The adsorbed product of the step AlCl3 → AlCl2* + Cl* on clean (111) surface of aluminum (coverage 0.91 per nm²) was studied in r2SCAN on r2SCAN+rVV10 geometries (remark: the product may have lower forms), where its work function with the adsorbate equals 5.02 eV.
Within r2SCAN on r2SCAN+rVV10 geometries, adsorbed atomic Br on pristine TiN(100) (coverage 0.86 per nm²) is found to have a work function with the adsorbate of 3.76 eV.
Within r2SCAN on r2SCAN+rVV10 geometries, reacted TiBr4 (split into Br2Ti (on Mo) and 2 × Br (on Mo)) on clean (110) surface of molybdenum (coverage 0.89 per nm²) (remark: other products may be lower) is found to have a work function with the adsorbate of 4.22 eV.
The adsorbed product of the step BCl3 → BCl2* + Cl* on clean (110) surface of tantalum (coverage 0.81 per nm²) was studied in r2SCAN on r2SCAN+rVV10 geometries (remark: the product may have lower forms), where its work function with the adsorbate equals 4.75 eV.
The adsorbed product of the step WF6 → WF5* + F* on clean (0001) surface of cobalt (coverage 1.19 per nm²) was studied in r2SCAN on r2SCAN+rVV10 geometries (remark: the product may have lower forms), where its work function with the adsorbate equals 5.59 eV.
Within r2SCAN on r2SCAN+rVV10 geometries, intact adsorbed NH on Ir(111)-(2×2) with 0.25 ML of O in fcc sites (coverage 0.98 per nm²) is found to have a work function with the adsorbate of 5.36 eV.
Intact adsorbed HNEt2 on clean (111) surface of copper (coverage 1.14 per nm²) was studied in r2SCAN on r2SCAN+rVV10 geometries, where its work function with the adsorbate equals 3.57 eV.